Relaxed structures from a DFT study of these cases:
- C on O's site with added H near the interface of amorphous HfO2 on amorphous InGaZnO4
- C on O's site near the interface of amorphous HfO2 on amorphous InGaZnO4

They can include metastable forms and reference structures, such as a clean host or a free molecule. Learned potentials proposed many of the starting structures, and made any amorphous part.

A periodic cell (CGa20HHf40In20O159Zn20, charge +3), relaxed in r2SCAN:
261
Lattice="11 0 0 0 11 0 0 0 26.3517" pbc="T T T"
O 7.878 1.067 0.064
O 6.025 8.431 0.097
In 1.696 9.331 0.279
O 4.408 5.724 0.424
O 5.168 0.132 0.518
Ga 0.792 4.366 0.749
O 3.424 8.285 0.674
In 9.515 2.154 0.947
O 10.303 5.6 0.88
Zn 5.21 2.081 1.014
O 0.189 7.965 1.158
O 7.612 9.791 1.531
O 7.162 5.452 1.65
Zn 6.971 7.519 1.559
In 4.842 9.58 1.84
In 1.865 1.066 1.943
In 9.678 9.558 1.894
O 0.728 10.306 1.896
O 0.723 2.863 2.014
O 1.817 5.401 1.986
Zn 7.224 0.592 2.074
O 3.639 2.191 2.216
In 3.626 6.619 2.171
Ga 8.958 5.526 2.265
O 8.761 7.474 2.313
O 6.607 2.422 2.355
Ga 0.661 6.809 2.528
O 9.215 0.88 2.701
O 9.21 3.684 2.667
Zn 6.18 4.217 2.826
O 5.354 7.746 2.755
O 3.21 10.472 2.837
Zn 2.919 3.819 2.878
O 2.018 7.843 3.169
O 4.524 4.921 3.446
O 5.854 10.846 3.453
Ga 1.659 9.633 3.607
Zn 4.254 0.967 3.701
O 10.46 5.956 3.662
Zn 8.149 2.422 3.821
In 0.087 3.868 3.824
O 10.319 9.285 3.957
O 1.235 0.61 4.122
O 7.718 5.922 4.47
In 9.12 7.604 4.534
In 10.196 0.371 4.607
O 1.997 4.03 4.585
In 5.828 7.072 4.659
Ga 6.828 10.325 4.893
O 6.808 3.198 5.021
O 3.74 6.829 5.033
O 7.257 8.583 5.044
O 10.214 2.604 5.206
O 8.191 0.581 5.296
O 3.768 1.749 5.39
In 3.7 4.774 5.516
O 2.124 9.443 5.483
Ga 7.325 4.741 5.84
Zn 5.466 2.149 6.042
In 2.051 0.654 6.088
Ga 3.078 8.029 6.198
O 5.708 5.54 6.277
O 6.014 0.065 6.412
O 9.914 7.55 6.504
O 10.981 10.715 6.496
Zn 0.453 8.781 6.692
Ga 10.63 3.042 6.944
O 4.775 8.513 6.885
Ga 7.743 0.942 7.111
O 8.439 4.771 7.306
O 0.105 4.759 7.358
O 1.848 7.413 7.417
O 3.343 4.337 7.526
Ga 9.765 6.071 7.543
O 1.02 1.922 7.642
Zn 5.723 6.954 7.624
Ga 4.886 10.197 7.564
O 6.488 2.265 7.701
O 9.21 2.113 7.779
O 3.176 10.871 7.752
Zn 1.796 5.535 7.919
O 8.433 10.624 8.242
In 10.45 0.38 8.399
O 7.407 7.029 8.56
In 7.861 3.449 8.919
O 0.712 9.596 8.86
O 4.609 6.413 9.102
In 7.921 8.886 9.12
Zn 2.098 2.264 9.165
Ga 4.28 4.52 9.158
O 5.653 10.624 9.197
Zn 5.489 1.578 9.345
O 10.297 6.639 9.279
Ga 2.449 10.114 9.287
O 3.955 2.711 9.747
O 6.14 4.419 9.897
O 2.456 5.375 9.887
Ga 0.053 8.247 9.946
O 3.686 8.901 9.899
O 7.133 1.959 10.315
Ga 3.235 7.104 10.282
O 2.385 0.526 10.435
O 10.232 0.908 10.37
In 6.351 6.433 10.536
O 9.139 3.913 10.553
O 9.481 8.988 10.589
Ga 9.682 5.653 10.737
Ga 5.19 9.612 10.725
O 6.654 8.538 10.786
O 1.356 2.842 10.935
O 1.514 7.782 10.942
In 8.421 0.624 11.214
Ga 1.718 4.57 11.412
Zn 0.746 0.5 11.501
O 8.24 6.4 11.569
O 4.511 6.834 11.676
In 3.247 2.123 11.791
Zn 6.834 3.291 11.76
O 5.199 1.122 11.944
O 0.086 5.281 11.872
C 5.213 10.909 12.234
O 3.371 4.222 12.268
In 10.055 3.171 12.418
In 8.656 8.409 12.473
O 0.69 9.903 12.601
O 7.724 10.4 12.697
O 8.152 2.079 12.806
Ga 1.203 8.191 12.795
Ga 3.878 5.827 13.047
O 10.957 1.422 13.083
O 6.278 4.494 13.111
O 10.528 7.505 13.3
H 5.258 10.655 13.308
O 2.18 6.707 13.397
O 2.798 1.022 13.545
Zn 7.809 5.705 13.567
O 1.066 3.868 13.681
O 9.402 4.562 13.901
O 7.51 7.551 13.909
Zn 10.664 10.593 14.002
Hf 0.288 5.735 14.128
O 4.229 8.587 14.246
Hf 7.431 0.89 14.416
Zn 6.094 8.589 14.367
Hf 1.338 2.092 14.546
Zn 3.242 10.3 14.53
O 5.643 2.098 14.848
O 4.385 5.747 14.817
O 9.106 10.88 15.045
Hf 5.69 4.188 15.106
O 1.797 8.944 15.079
O 6.493 10.319 15.303
Hf 3.158 7.41 15.605
O 0.694 0.311 15.682
O 8.213 2.231 15.749
O 10.736 2.679 15.701
O 1.663 5.905 15.739
O 7.285 5.134 15.777
O 10.152 5.928 15.823
O 2.665 2.632 15.983
Hf 9.231 4.115 16.041
O 4.092 10.747 16.253
Hf 9.818 1.095 16.512
Hf 4.493 1.65 16.55
Hf 0.961 9.617 16.905
O 5.103 3.686 16.953
O 4.478 8.046 17.099
O 7.196 8.026 17.083
O 10.489 8.153 17.147
Hf 5.833 9.622 17.15
Hf 0.468 6.347 17.381
O 2.039 7.837 17.366
O 0.005 4.239 17.497
Hf 1.896 3.42 17.715
Hf 7.168 6.019 17.832
O 10.248 10.556 17.813
O 8.563 4.593 17.88
O 5.777 1.226 18.012
Hf 8.863 8.771 18.223
O 9.336 1.953 18.301
O 2.16 10.346 18.3
O 3.46 2.273 18.428
O 7.54 10.305 18.396
O 2.133 5.246 18.535
O 0.982 2.11 18.859
O 5.917 5.166 18.991
Hf 3.314 8.532 18.982
O 4.992 9.792 19
Hf 5.287 3.241 19.103
O 8.246 7.091 19.182
Hf 10.014 3.738 19.279
O 10.64 6.046 19.314
Hf 9.718 0.457 19.712
Hf 2.54 0.838 19.768
O 1.417 7.975 19.777
Hf 6.234 0.257 19.92
O 9.834 9.201 19.984
O 6.836 2.5 20.167
O 3.785 6.993 20.221
O 8.664 4.673 20.434
Hf 1.499 5.972 20.364
O 4.537 1.27 20.483
O 0.534 0.224 20.655
O 2.937 9.917 20.685
O 9.744 2.232 20.788
O 4.311 3.906 20.755
O 0.509 4.141 20.756
O 8.095 0.146 20.882
Hf 9.279 6.536 20.93
Hf 0.666 9.203 21.194
O 2.297 2.06 21.431
O 5.961 9.939 21.599
Hf 7.546 3.588 21.742
Hf 4.474 5.745 21.741
O 0.087 7.064 21.787
O 7.981 7.799 21.838
Hf 0.412 2.373 21.912
O 6.448 5.293 22.085
O 2.395 5.858 22.153
Hf 4.131 2.393 22.346
Hf 4.082 9.405 22.39
Hf 7.915 9.745 22.401
O 10.076 9.57 22.619
O 2.036 8.712 22.677
O 8.856 5.504 22.804
O 3.979 0.323 22.927
O 6.156 2.484 22.891
O 4.928 7.47 22.952
O 4.091 4.309 23.237
O 8.712 2.873 23.267
O 0.578 0.863 23.485
Hf 7.222 6.721 23.496
Hf 1.445 6.984 23.531
O 0.397 3.457 23.584
O 8.48 0.092 24.023
O 7.194 8.743 24.084
O 3.241 2.189 24.365
Hf 9.635 4.418 24.393
Hf 10.377 10.455 24.434
O 6.09 0.345 24.602
Hf 7.304 2.008 24.584
O 0.013 6.037 24.63
O 3.938 9.352 24.561
O 5.826 5.903 24.786
O 2.903 6.387 24.761
O 0.563 8.646 24.942
Hf 4.104 0.338 24.977
Hf 1.163 2.083 25.043
Hf 3.918 4.364 25.219
O 8.446 6.366 25.185
Hf 4.543 7.471 25.308
O 8.148 3.648 25.596
O 5.506 3.113 25.749
Hf 7.25 10.037 25.781
Hf 10.089 7.284 25.909
O 9.254 9.256 25.916
O 10.777 0.798 25.972
O 10.67 3.329 25.957
O 2.188 3.733 26.052
O 2.352 0.419 26.169
Zn 6.757 4.883 26.201

A periodic cell (CGa20HHf40In20O159Zn20, charge +1), relaxed in r2SCAN:
261
Lattice="11 0 0 0 11 0 0 0 26.3517" pbc="T T T"
O 7.819 1.043 0.049
O 6.006 8.398 0.087
In 1.68 9.329 0.253
O 4.353 5.718 0.425
O 5.143 0.092 0.467
Ga 0.796 4.363 0.75
O 3.399 8.283 0.673
In 9.432 2.191 0.918
O 10.296 5.601 0.897
Zn 5.2 2.033 1.007
O 0.183 7.971 1.136
O 7.572 9.784 1.533
Zn 6.962 7.528 1.577
O 7.139 5.446 1.706
In 4.815 9.579 1.829
In 1.844 1.063 1.938
In 9.659 9.597 1.877
O 0.715 10.311 1.866
O 0.752 2.882 2.027
O 1.809 5.411 1.972
Zn 7.219 0.589 2.088
O 3.635 2.166 2.206
In 3.618 6.617 2.201
O 6.632 2.429 2.304
Ga 8.943 5.533 2.291
O 8.768 7.488 2.29
Ga 0.641 6.807 2.501
O 9.224 0.857 2.656
O 9.205 3.679 2.679
O 5.346 7.761 2.763
O 3.182 10.462 2.83
Zn 2.905 3.795 2.871
Zn 6.175 4.189 2.92
O 1.984 7.847 3.161
O 4.484 4.91 3.434
O 5.822 10.865 3.433
Ga 1.62 9.633 3.609
Zn 4.203 0.946 3.723
O 10.448 5.963 3.656
Zn 8.145 2.421 3.848
In 0.085 3.877 3.833
O 10.329 9.312 3.938
O 1.222 0.612 4.12
O 7.724 5.983 4.477
In 9.139 7.633 4.532
In 10.19 0.385 4.629
O 1.993 4.046 4.573
In 5.833 7.167 4.701
O 6.74 3.296 4.941
Ga 6.823 10.386 4.874
O 3.731 6.88 4.985
O 7.293 8.656 4.999
O 8.166 0.678 5.243
O 10.21 2.606 5.201
O 3.739 1.738 5.4
In 3.678 4.84 5.504
O 2.107 9.456 5.476
Ga 7.311 4.792 5.838
In 2.025 0.641 6.121
Zn 5.428 2.192 6.053
Ga 3.077 8.053 6.193
O 5.71 5.619 6.266
O 6 0.111 6.374
O 9.943 7.561 6.488
O 10.966 10.747 6.531
O 4.805 8.533 6.82
Zn 0.453 8.818 6.755
Ga 10.636 3.031 6.951
Ga 7.739 0.976 7.113
O 0.143 4.758 7.277
O 8.46 4.796 7.275
O 1.862 7.439 7.418
O 3.35 4.438 7.498
Ga 9.816 6.07 7.512
Ga 4.905 10.214 7.546
O 6.51 2.329 7.641
O 1.006 1.916 7.666
Zn 5.726 6.989 7.668
O 3.174 10.825 7.749
O 9.219 2.113 7.773
Zn 1.787 5.567 7.986
O 8.457 10.556 8.084
In 10.4 0.388 8.493
O 7.42 7.06 8.575
In 7.88 3.519 8.927
O 0.73 9.588 8.862
O 4.602 6.468 9.126
O 5.721 10.653 9.122
Zn 2.09 2.255 9.181
Ga 4.27 4.553 9.162
O 10.454 6.581 9.231
In 7.927 8.925 9.155
Ga 2.481 10.085 9.314
Zn 5.534 1.632 9.381
O 3.932 2.724 9.623
O 6.121 4.468 9.867
O 2.482 5.38 9.93
Ga 0.141 8.204 9.953
O 3.769 8.954 9.966
O 7.242 2.053 10.222
O 2.28 0.5 10.428
O 9.374 3.886 10.395
Ga 3.291 7.14 10.359
O 9.995 0.788 10.488
O 9.533 8.838 10.55
In 6.388 6.46 10.56
Ga 9.816 5.622 10.7
O 6.693 8.575 10.837
Ga 5.273 9.778 10.78
O 1.361 2.787 10.963
O 1.588 7.824 11.013
In 8.055 0.456 11.322
Zn 0.61 0.433 11.497
Ga 1.773 4.494 11.461
O 8.329 6.302 11.521
O 4.564 6.809 11.731
O 5.262 1.489 11.775
In 3.274 1.992 11.767
Zn 6.568 3.081 11.819
O 0.173 5.293 11.893
C 5.806 0.197 12.008
O 3.46 4.159 12.23
In 9.931 3.049 12.298
In 8.831 8.278 12.492
O 0.717 9.916 12.684
O 8.081 2.026 12.856
Ga 1.283 8.224 12.925
O 8.565 10.303 13.023
O 6.275 4.461 13.111
Ga 3.936 5.741 13.058
H 5.719 10.921 13.073
O 10.929 1.448 13.153
O 10.632 7.444 13.358
Zn 7.87 5.594 13.477
O 2.259 6.679 13.476
O 2.858 0.942 13.576
O 1.221 3.838 13.654
O 7.515 7.44 13.801
O 9.483 4.475 13.884
Zn 10.385 10.595 13.871
Hf 0.37 5.639 14.111
Zn 6.178 8.541 14.321
O 4.312 8.546 14.368
Hf 7.594 0.835 14.52
Hf 1.411 2.035 14.491
Zn 3.372 10.274 14.502
O 4.42 5.703 14.846
O 5.795 2.08 14.957
Hf 5.762 4.175 15.107
O 1.849 8.878 15.055
O 6.555 10.26 15.284
O 9.186 10.875 15.393
Hf 3.183 7.338 15.629
O 0.799 0.332 15.731
O 8.448 2.276 15.731
O 7.343 5.146 15.748
O 1.698 5.78 15.824
O 10.203 5.924 15.802
O 2.779 2.646 15.909
O 0.042 2.798 15.895
Hf 9.259 4.155 16.069
O 4.177 10.766 16.269
Hf 10.032 1.167 16.634
Hf 4.528 1.685 16.554
Hf 0.97 9.604 16.843
O 5.179 3.75 16.988
O 7.203 7.983 17.017
O 10.482 8.159 17.116
Hf 5.824 9.573 17.105
O 4.49 7.984 17.181
Hf 0.461 6.364 17.389
O 2.038 7.818 17.369
Hf 1.734 3.376 17.526
O 10.86 4.309 17.64
Hf 7.064 6.013 17.839
O 8.42 4.548 17.9
O 10.289 10.544 17.886
O 5.778 1.354 18.075
Hf 8.837 8.756 18.172
O 2.16 10.312 18.269
O 9.24 1.916 18.365
O 3.381 2.366 18.39
O 7.49 10.263 18.371
O 0.908 1.966 18.635
O 2.045 5.177 18.577
O 4.946 9.901 18.935
Hf 3.321 8.582 19.005
Hf 5.208 3.292 19.107
O 5.794 5.267 19.08
O 8.15 7.102 19.158
Hf 9.82 3.708 19.313
O 10.539 6.127 19.335
Hf 9.672 0.409 19.727
Hf 2.483 0.865 19.697
O 1.51 7.861 19.837
Hf 6.18 0.295 19.884
O 9.814 9.105 19.975
O 6.773 2.563 20.2
Hf 1.308 5.823 20.366
O 4.476 1.317 20.451
O 8.565 4.719 20.474
O 4.127 7.518 20.547
O 0.484 0.218 20.653
O 0.362 4.062 20.743
O 2.844 9.974 20.657
O 9.659 2.185 20.829
O 4.225 3.96 20.768
O 8.034 0.117 20.854
Hf 9.188 6.599 20.928
Hf 0.662 9.164 21.152
O 2.214 2.09 21.36
O 5.916 9.952 21.588
Hf 4.475 5.814 21.697
Hf 7.46 3.609 21.784
O 0.017 7.04 21.808
O 7.881 7.813 21.849
Hf 0.338 2.286 21.928
O 2.398 5.939 22.049
O 6.399 5.309 22.123
Hf 4.053 2.4 22.317
Hf 4.059 9.305 22.289
Hf 7.849 9.76 22.405
O 10.033 9.581 22.59
O 1.989 8.702 22.658
O 8.806 5.528 22.838
O 3.914 0.272 22.86
O 6.071 2.487 22.899
O 4.957 7.431 23.09
O 4.038 4.337 23.226
O 8.617 2.896 23.312
O 0.555 0.835 23.482
Hf 7.169 6.726 23.542
Hf 1.409 6.98 23.509
O 0.327 3.426 23.571
O 8.444 0.095 24.013
O 7.199 8.743 24.106
O 3.195 2.169 24.31
Hf 9.593 4.419 24.412
Hf 10.328 10.439 24.419
O 3.889 9.31 24.524
O 6.049 0.321 24.557
Hf 7.213 2.017 24.611
O 10.978 6.029 24.628
O 2.859 6.368 24.736
O 5.812 5.835 24.835
Hf 4.056 0.289 24.891
O 0.527 8.631 24.92
Hf 1.131 2.074 25.044
Hf 3.915 4.353 25.201
O 8.409 6.343 25.235
Hf 4.507 7.44 25.315
O 5.49 3.065 25.725
O 8.15 3.613 25.679
Hf 7.2 10.033 25.784
O 10.721 0.808 25.948
Hf 10.063 7.28 25.92
O 9.227 9.258 25.925
O 10.665 3.338 25.967
O 2.179 3.712 26.034
O 2.32 0.418 26.13
Zn 6.762 4.88 26.259

A periodic cell (CGa20HHf40In20O159Zn20, charge +3), relaxed in r2SCAN:
261
Lattice="11 0 0 0 11 0 0 0 26.3517" pbc="T T T"
O 7.898 1.091 0.082
O 6.083 8.441 0.092
In 1.758 9.346 0.239
O 5.231 0.108 0.476
O 4.409 5.735 0.453
Ga 0.861 4.39 0.716
O 3.476 8.306 0.675
In 9.569 2.202 0.918
O 10.369 5.617 0.865
Zn 5.284 2.04 0.997
O 0.272 7.979 1.122
O 7.642 9.808 1.547
O 7.232 5.493 1.63
Zn 7.043 7.562 1.562
In 4.893 9.6 1.841
In 1.911 1.082 1.914
In 9.733 9.622 1.863
O 0.793 10.319 1.857
O 0.759 2.876 1.97
O 1.867 5.411 1.974
Zn 7.306 0.619 2.111
O 3.693 2.192 2.17
In 3.657 6.656 2.2
Ga 9.021 5.544 2.256
O 8.85 7.505 2.268
O 6.621 2.435 2.423
Ga 0.698 6.816 2.495
O 9.302 0.867 2.631
O 9.239 3.688 2.658
Zn 6.198 4.266 2.708
O 5.41 7.766 2.739
Zn 2.976 3.829 2.816
O 3.26 10.491 2.82
O 2.04 7.857 3.159
O 4.574 4.917 3.416
O 5.889 10.869 3.448
O 10.504 5.957 3.635
Ga 1.694 9.656 3.572
Zn 4.295 1.001 3.688
In 0.145 3.873 3.793
Zn 8.171 2.475 3.857
O 10.39 9.319 3.921
O 1.299 0.646 4.082
O 7.749 5.958 4.383
O 2.061 4.003 4.53
In 9.173 7.641 4.478
In 10.255 0.404 4.564
In 5.864 7.143 4.658
Ga 6.868 10.347 4.882
O 3.767 6.845 4.954
O 7.323 8.616 4.997
O 8.22 0.635 5.201
O 10.259 2.604 5.164
O 6.911 3.176 5.192
O 3.846 1.756 5.401
O 2.167 9.466 5.444
In 3.745 4.793 5.455
Ga 7.366 4.831 5.778
In 2.116 0.661 6.061
Zn 5.536 2.119 6.093
Ga 3.091 8.027 6.136
O 5.758 5.626 6.25
O 6.087 0.051 6.443
O 10.021 7.55 6.404
O 0.06 10.772 6.451
Zn 0.487 8.832 6.629
O 4.795 8.525 6.8
Ga 10.715 3.005 6.902
Ga 7.874 0.924 7.05
O 0.208 4.733 7.213
O 8.465 4.939 7.251
O 3.396 4.41 7.449
Ga 9.932 6.068 7.418
O 1.871 7.415 7.36
O 1.086 1.914 7.63
Zn 5.734 7.01 7.623
Ga 4.947 10.159 7.581
O 9.259 2.135 7.738
O 3.253 10.867 7.732
O 6.583 2.134 7.823
Zn 1.849 5.55 7.911
O 8.598 10.511 7.971
In 10.509 0.366 8.393
In 7.815 3.565 8.732
O 7.291 7.379 8.657
O 0.763 9.562 8.798
Ga 4.317 4.521 9.077
O 4.604 6.448 9.127
Zn 2.154 2.213 9.168
O 10.43 6.508 9.198
Ga 2.493 10.077 9.236
Zn 5.444 1.536 9.283
In 7.77 9.24 9.344
O 5.676 10.56 9.297
O 3.979 2.714 9.591
O 6.177 4.497 9.617
Ga 0.111 8.159 9.825
O 2.49 5.373 9.881
O 3.717 8.857 9.859
O 9.262 3.768 10.149
Ga 3.27 7.078 10.335
O 2.527 0.479 10.406
O 10.539 0.838 10.411
In 6.364 6.487 10.409
O 9.557 8.812 10.528
Ga 9.739 5.483 10.581
O 1.486 2.894 10.899
O 1.549 7.77 10.898
Ga 5.068 9.615 10.889
O 6.458 1.927 10.979
O 6.605 8.563 11.106
In 8.586 0.173 11.38
O 8.251 6.167 11.407
In 10.487 2.735 11.501
Ga 1.84 4.645 11.491
Zn 1.011 0.27 11.653
In 3.518 2.003 11.778
O 10.943 4.9 11.842
O 4.559 6.811 11.845
C 5.754 1.659 11.989
O 3.533 4.042 12.153
In 8.79 8.087 12.367
O 4.635 9.87 12.635
H 5.888 3.847 12.657
Ga 1.37 7.928 12.78
O 1.012 9.769 12.826
O 2.024 6.027 12.881
O 10.568 1.336 13.025
O 6.4 1.348 13.061
Ga 3.941 5.54 13.068
O 8.721 9.983 13.131
Zn 7.731 5.376 13.191
O 10.623 7.33 13.237
O 2.36 1.13 13.274
O 5.977 4.551 13.31
Zn 5.659 8.334 13.354
O 7.357 7.309 13.682
Zn 2.99 10.232 13.77
Zn 10.414 10.346 13.794
O 0.99 3.705 13.954
O 9.247 4.599 14.018
Hf 0.156 5.511 14.066
O 2.622 8.241 14.171
Hf 0.935 1.887 14.556
O 4.178 5.548 14.907
Hf 6.463 1.186 15.074
O 5.089 8.272 15.232
Zn 8.228 7.092 15.39
O 4.75 2.338 15.454
O 0.039 10.967 15.52
O 7.305 2.951 15.553
Hf 5.607 4.22 15.583
O 1.518 6.121 15.633
O 7.974 0.123 15.675
O 10.086 2.413 15.663
Hf 3.361 7.265 15.685
O 2.668 10.705 15.679
O 9.908 6.069 15.881
O 7.097 5.559 15.976
O 5.286 10.836 15.976
Hf 8.97 4.127 16.066
O 2.065 2.273 16.261
Hf 9.479 0.808 16.672
O 7.783 8.388 16.711
Hf 3.809 1.062 16.828
Hf 5.947 9.105 16.854
Hf 1.245 9.912 16.909
O 10.782 8.303 17.142
O 2.501 8.238 17.247
Hf 0.407 6.379 17.305
O 10.832 4.246 17.378
O 5.265 4.339 17.496
O 5.089 7.393 17.69
Hf 1.664 3.38 17.866
O 8.27 4.557 17.947
O 10.585 10.657 18.027
O 5.571 1.409 18.09
Hf 6.689 5.959 18.193
O 2.499 10.854 18.182
O 9.212 2.021 18.283
Hf 9.114 8.792 18.289
O 3.313 2.402 18.534
O 1.997 5.352 18.454
O 8.093 10.541 18.504
O 5.223 9.817 18.671
O 0.777 2.181 19.105
O 8.017 7.242 19.093
Hf 3.589 8.568 19.136
Hf 5.171 3.193 19.241
Hf 9.794 3.854 19.236
O 10.503 6.142 19.209
Hf 9.684 0.615 19.738
O 1.625 7.96 19.725
Hf 6.272 0.309 19.82
O 5.811 5.257 19.782
Hf 2.505 0.921 19.978
O 9.93 8.815 20.107
O 6.83 2.475 20.174
Hf 1.347 5.96 20.359
O 4.534 1.297 20.51
O 8.564 4.838 20.46
O 4.281 7.553 20.63
O 3.03 9.988 20.591
O 0.51 0.17 20.685
O 0.377 4.233 20.723
O 9.591 2.385 20.809
O 8.123 0.189 20.934
O 4.137 3.834 20.867
Hf 9.218 6.721 20.904
Hf 0.695 9.159 21.19
O 5.977 9.979 21.499
O 2.235 2.13 21.585
Hf 7.603 3.547 21.739
Hf 4.68 5.704 21.652
O 0.135 7.05 21.747
O 7.875 7.857 21.839
Hf 0.331 2.49 21.939
O 2.53 5.965 21.966
O 6.539 5.204 22.31
Hf 4.188 9.265 22.338
Hf 4.16 2.396 22.429
Hf 7.899 9.802 22.429
O 2.103 8.702 22.615
O 10.083 9.572 22.614
O 8.977 5.665 22.817
O 3.983 0.25 22.889
O 6.209 2.465 22.888
O 5.092 7.428 23.089
O 8.777 2.944 23.286
O 4.17 4.344 23.266
O 0.52 0.958 23.46
Hf 1.555 6.961 23.486
O 0.469 3.576 23.558
Hf 7.265 6.744 23.555
O 8.525 0.158 24.027
O 7.284 8.789 24.125
O 3.312 2.171 24.373
Hf 9.688 4.509 24.398
Hf 10.404 10.49 24.423
O 3.988 9.295 24.524
O 6.134 0.354 24.57
Hf 7.351 2.03 24.602
O 0.104 6.089 24.625
O 2.969 6.371 24.722
Hf 4.142 0.275 24.919
O 5.91 5.891 24.884
O 0.621 8.686 24.894
Hf 1.219 2.104 25.027
Hf 4.014 4.375 25.239
O 8.522 6.358 25.227
Hf 4.608 7.45 25.339
O 8.256 3.636 25.636
O 5.603 3.108 25.754
Hf 7.276 10.071 25.807
O 10.748 3.36 25.912
Hf 10.164 7.334 25.898
O 9.313 9.304 25.93
O 10.832 0.829 25.962
O 2.26 3.738 26.033
O 2.396 0.423 26.117
Zn 6.886 4.878 26.204
